formula & system & theory & remark & energy of mixing from BaSnPCl and BaZrPCl as such sheets [meV/atom] \\
\hline
Ba$_{2}$ZrSnP$_{2}$Cl$_{2}$ & 2D sheet & DFT (PBE) & doubtful: it includes the strain energy of another functional's geometry & -75.21 \\